Computed values

[r2SCAN+rVV10] titanium triselenide [P21/m, No. 11], NM calculation: cell volume per atom = 21.8 Å³ per atom
[r2SCAN] Mo1 O1 S3 Sr2 [P-1, No. 2]: E_f = -1.96 eV atom⁻¹
[r2SCAN] Ti3Cr2PdGe3 [Amm2]: cell volume per atom = 15.2 Å³ per atom
[r2SCAN] zircon-type ZrSiO4: ρ = 4.63 g cm⁻³, E_compound − E_competing phases = -41 meV atom⁻¹, cohesive energy = 7.02 eV atom⁻¹; vs measured: density = 4.6 g/cm³ (zircon, natural zircon sand grains)
[diffusion Monte Carlo on cohesion (with LDA's fixed nodes)] Be8 C3 Mg1 N2 [P-3m1, No. 164]: DMC atomization energy per atom = 4.96 eV atom⁻¹
[r2SCAN] C2 Mn9 Rh9 [P42/m, No. 84]: ρ = 8.93 g cm⁻³, cohesive energy = 4.96 eV atom⁻¹, DOS at EF = 0.154 per eV per atom
[r2SCAN] Cu1 Ga1 Ti6 [P-4m2, No. 115] (remark: the magnetic order is undecided): magnetic moment = 0.02 μ_B/atom
[r2SCAN+rVV10] Be1 Cu2 Ge1 Se4(112) [I-4, No. 82] (remark: may be polar): surface energy σ = 0.67 J/m²
[r2SCAN] CaFeC [P42/nnm]: E_f = 0.17 eV atom⁻¹
[r2SCAN+U+rVV10] F7 Fe1 Se1 [C2, No. 5]: calculated direct band gap = 3.48 eV
[r2SCAN+DMFT at 600 K with a fixed double counting, paramagnetic] Al1 Mn4 Nb2 Ti1 [P4/mmm, No. 123], double counting: fixed, bands: r2scan, kelvin: 600: DMFT gap in the paramagnetic phase = 0.0 eV, maximum DMFT instantaneous local moment √⟨m_z²⟩ = 2.01 μ_B
[r2SCAN+rVV10] Pt1 S2 Zn1 [P2/m, No. 10]: ρ = 7.08 g cm⁻³, E_compound − E_competing phases = 49 meV atom⁻¹, cohesive energy = 4.19 eV atom⁻¹
[r2SCAN] O1 Pb3 Zr5 [P63/mcm, No. 193]: modulus of rigidity = 48 GPa, Young's modulus = 126 GPa
[PBEsol] N6 Nb3 V2 [P63/mcm, No. 193]: cell volume per atom = 10.0 Å³ per atom
[r2SCAN] BaMoAgP3 [P1], no spin: E_f = -0.63 eV atom⁻¹
[r2SCAN+rVV10] DyAl2PBr6 [P3] (remark: 4f moments left out): magnetic moment = 0.00 μ_B/atom